Calculated properties

Within r2SCAN shifted to the HSE06 gap, ErSb$_2$O$_4$Cl [P4/mmm, #123] is found to have a refractive index at 589 nm (across c) of 2.44 and a refractive index at 589 nm (along c) of 2.38.
Within r2SCAN+rVV10 shifted to the HSE06 gap, Rb3PuSb2Te6 [C2/m] is found to have a refractive index at long wavelengths of 2.89, an electronic permittivity of 8.37, a refractive index at 589 nm of 3.38, a birefringence at long wavelengths of 0.353, a birefringence at 589 nm of 0.695 and an onset of direct absorption at 1 per μm of 2.14 eV.